First-principles data

When the reactant complex of the gas-phase protolysis Ru(Me-amd)2(CO)2 + H2O2 → Ru(Me-amd)(OOH)(CO)2 + HMe-amd (singlet; HMe-amd: N,N'-dimethylacetamidine, Me-amd: N,N'-dimethylacetamidinate) is calculated with ωB97X-D3(BJ), the interatomic distance R(Ru-N) for the bond cleaved during the reaction is 2.08 Å, the Ru-N Mayer bond order (bond broken by the reaction) is 0.95, the interatomic distance R(H-O) for the bond cleaved during the reaction is 0.99 Å, the H-O Mayer bond order (bond broken by the reaction) is 0.94, the Ru-O bond distance (bond that forms during the reaction) is 4.06 Å and the Mayer bond order of the Ru–O bond formed in the reaction is 0.00.